Calculated properties

Compound, Theory, Remark, 0 K thermochemical threshold energy [eV]
"dissociative (e,2e) reaction of gas-phase ZrH3(SH) leading to neutral ZrH2(SH) and the H⁺ ion", PBE0-D3(BJ)//ωB97X-D3(BJ), not checked against measurements, 16.55